1. missing oxygen atom with 2 added fluorine atoms near the Ge(001)/Al2O3 interface, located 0.4 Å into the amorphous Al2O3 film from interface 1, the upper (001) germanium surface: HSE06 (remark: one site in one model; not checked against measurements) binding energy (positive if bound) relative to 2 separate atoms of interstitial F 5.1 Å into the amorphous Al2O3 (Fermi level at the VBM of Ge) 2.22 eV, binding energy (positive if bound) relative to 2 separate atoms of interstitial F 5.1 Å into the amorphous Al2O3 (Fermi level at mid-gap of Ge) 1.55 eV, binding energy (positive if bound) relative to 2 separate atoms of interstitial F 5.1 Å into the amorphous Al2O3 (Fermi level at the CBM of Ge) 0.89 eV